{"formula": "In3AlP4", "sg": "P-43m, #215", "xc": "r2SCAN meta-GGA", "largest longitudinal e [C/m²]": 0.02, "largest longitudinal d [pC/N]": 0.2, "largest shear d [pC/N]": 0.3, "size of hydrostatic d [pC/N]": 0.0, "largest longitudinal g [mV m/N]": 1.8, "largest thickness coupling k2 [%]": 0.0}
{"formula": "Ca2BiSbO6", "sg": "R3", "xc": "r2SCAN meta-GGA", "remark": "signs depend on the cell's orientation", "ions' part of the Pockels coefficient (r33) [pm/V]": 5.35, "ions' part of the Pockels coefficient (r51) [pm/V]": 2.21, "ions' part of the Pockels coefficient (r13) [pm/V]": 2.00, "ions' part of the Pockels coefficient (r11) [pm/V]": -0.64, "ions' part of the Pockels coefficient (r22) [pm/V]": 0.85, "ions' part of the Pockels coefficient (r41) [pm/V]": 0.26}
{"formula": "Pd2Al", "sg": "Pnma, #62", "xc": "r2SCAN meta-GGA", "rms displacement along one axis at 298 K (Pd) [Å]": 0.078, "rms displacement along one axis at 298 K (Al) [Å]": 0.088}
{"formula": "HfGeS3", "sg": "Pnma, #62", "xc": "r2SCAN+rVV10", "rms displacement along one axis at 0 K (Hf) [Å]": 0.035, "rms displacement along one axis at 0 K (Ge) [Å]": 0.054, "rms displacement along one axis at 0 K (S) [Å]": 0.052}